an N vacancy near the interface of SiO2 on the polar faces of Al0.25Ga0.75N, 5.9 Å into the Al0.25Ga0.75N from interface 2, the N face, (000-1), of Al0.25Ga0.75N against SiO2, at a site bonded to 2 Al + 2 Ga
functional: HISS
remark: one site in one model; not converged with the cell's size; an unsure charge correction; the same calculation in HSE06 missed its lab check
effective correlation energy U_eff at charge state +2: 0.02 eV
effective correlation energy U_eff at charge state +1: 2.28 eV

Cl-passivated Ge(111), reaction PH3(g) + Cl* → PH2* + HCl(g) (exchange with a surface group; the two bonds swap partners) at a surface Ge atom, surface supercell of 1.25 nm²
functional: HSE06-D3(BJ)//r2SCAN+rVV10 with a ωB97M-V cluster correction
remark: not checked against measurements; a higher saddle may lie on the way; the saddle covers only a later part of the step; the saddle covers only part of the step
reverse barrier from the adsorbed products: 1.51 eV

Zr-doped layered hexagonal AlN with charge-compensating cation vacancies (Zr on 6.25%, vacancies on 2.08% of cation sites), layers held flat, on a wurtzite-phase (0001) template at -2% epitaxial strain, single quasirandom Al44Zr3N48 supercell
functional: r2SCAN+rVV10
effective coordination number of aluminum: 3.3
mean interatomic distance from Al to its bonded neighbors: 1.790 Å
effective coordination number of zirconium: 4.0
mean interatomic distance from Zr to its bonded neighbors: 1.996 Å
effective coordination number of nitrogen: 3.2
mean interatomic distance from N to its bonded neighbors: 1.799 Å

Si2N2O, O primary knock-on atom (PKA), sinoite structure, axes c < b < a, PKA bonded to 2 Si, 200-atom supercell, 0 K, recoil about 3° off [100] and 18° from the nearest bond direction, impact parameter 0.5 Å to the Si atom 1.6 Å ahead, single trajectory at 35.7 eV PKA energy
functional: r2SCAN molecular dynamics
displacement of the primary knock-on atom from its lattice site at 2.71 fs: 0.53 Å
displacement of the primary knock-on atom from its lattice site at 3.84 fs: 0.69 Å
displacement of the primary knock-on atom from its lattice site at 5.9 fs: 0.83 Å
displacement of the primary knock-on atom from its lattice site at 8.6 fs: 0.93 Å
displacement of the primary knock-on atom from its lattice site at 12.56 fs: 1.13 Å
displacement of the primary knock-on atom from its lattice site at 19.15 fs: 1.56 Å

GaN(0001), with NH2 on three in four of the top Ga atoms and NH3 on the rest, after adsorbing 3.8 HF per nm², removal of one surface atom as GaF3(g), 1.05 nm² cell
functional: HSE06//r2SCAN+rVV10
remark: not checked against measurements; an upper bound; the polar slab has an unscreened field
ΔE_rem (minimum over sites found, any ligands supplied by the surface): 7.02 eV

non-crystalline InGaZnO4, O atom (bonded to 1 In, 1 Ga and 1 Zn; 3.99 Å from the defect) at an O vacancy holding one H (charge -1; as H on metal; the missing O was bonded to 2 In, 1 Ga and 1 Zn; nearest metals In at 1.8 Å, Zn at 1.9 Å, Ga at 2.3 Å, In at 2.6 Å and Zn at 3.0 Å)
functional: r2SCAN meta-GGA
remark: not checked against measurements; a learned potential made the glass; it may ionize in a larger cell; metals trap two of the electrons, and in HSE06 such forms are almost never as stable as charge +1; without the cell's charged background, about 0.2 eV higher per unit of positive charge; with the core hole its sign may differ
ΔE_B(O 1s, initial state) with respect to the pristine-film O average: -0.63 eV
initial-state contribution to the O 1s binding energy shift, referenced to the same atom with no defect present: -0.05 eV

Ir(CH2CHCH2)(CO)3 on NH/Ir(211) at a precoverage of 7.7 NH/nm², A = 1.82 nm²
functional: rev-vdW-DF2
remark: this method missed its lab check on clean surfaces; an adsorbed state may be short-lived; it may split as it lands
E_ads (negative if bound): -3.08 eV
adsorption energy difference from the bare surface (positive if weaker): 0.89 eV

baddeleyite-type HfO2, S_O-Cu_i, charge 0, spin 1/2, on the O site with 3 Hf at a mean 2.08 Å, about C1 symmetry, nucleus: Hf with 7 O at 2.08 to 2.28 Å and 1 Cu at 2.65 Å, 2.65 Å from the atom with the most spin
functional: HSE06 hybrid DFT
remark: this charge is never the stable one
site spin magnetisation (Voronoi-cell integration): 0.170 electrons
atomic s spin population ρ_s (PAW sphere): 0.002 electrons
atomic p spin population ρ_p (PAW sphere): 0.005 electrons
atomic d spin population ρ_d (PAW sphere): 0.144 electrons

amorphous Ga-Zn-O with Ga:Zn = 1:1, Ga atom (bonded to 4 O; 2.82 Å from the defect) at an O vacancy holding one H (charge +1; as H on metal; the missing O was bonded to 2 Ga and 1 Zn; nearest metals Ga at 1.8 Å, Zn at 2.0 Å, Ga at 2.8 Å, Ga at 3.5 Å and Ga at 3.6 Å)
functional: HSE06 on r2SCAN geometries
remark: such values missed their lab check; a learned potential made the glass
C_Q(⁷¹Ga): 26.1 MHz

bixbyite In2O3, Ti_In-Zn_In, charge +1, spin 1/2, on the In site with 6 O at a mean 2.19 Å and the In site with 6 O at a mean 2.19 Å, about C1 symmetry, nucleus: In with 6 O at 2.15 to 2.26 Å, 2.26 Å from the atom with the most spin
functional: HSE06 hybrid DFT
remark: a lower, rearranged state exists
C_Q(¹¹⁵In): 170 MHz
EFG asymmetry (V_xx − V_yy)/V_zz: 0.31
site spin magnetisation (Voronoi-cell integration): -0.005 electrons
atomic s spin population ρ_s (PAW sphere): -0.003 electrons
atomic p spin population ρ_p (PAW sphere): -0.005 electrons
atomic d spin population ρ_d (PAW sphere): -0.001 electrons

hydroxylated α-Al2O3(0001) with 15.3 bridging OH/nm², reaction O-H* + Ni(acac)2 → O-Ni(acac)* + Hacac (first ligand exchange), surface supercell of 1.37 nm²
functional: r2SCAN+rVV10
q_B(reacting H, TS): 0.65 e
q_B(reacting Ni, TS): 1.37 e

bare AlN(10-10), N atom (in C2H6N; bonded to 2 C, and to 2 Al of the surface) of reacted Ta(NMe2)5 (split into C8H24N4Ta (on Al and N) and C2H6N (on Al)), coverage 0.59 per nm²
functional: HSE06 ΔSCF on r2SCAN+rVV10 geometries
remark: not checked against measurements; other products may be lower
core-level N 1s binding-energy shift relative to N bonded to 2 C and Ta in gaseous Ta(NMe2)5, a mean over 5 such atoms: 0.12 eV